DFT results

Task: estimate the r2SCAN meta-GGA result for Zr2PtRuSi2 (Pmn21).
Answer: density of states within about 0.4 eV of the Fermi level 0.532 states/eV per atom, shear modulus (Hill average) 106.4 GPa, Young's modulus (Hill average) 270.7 GPa, Poisson's ratio (Hill average) 0.272, longitudinal speed of sound in a polycrystal 6.096 km/s and transverse speed of sound in a polycrystal 3.413 km/s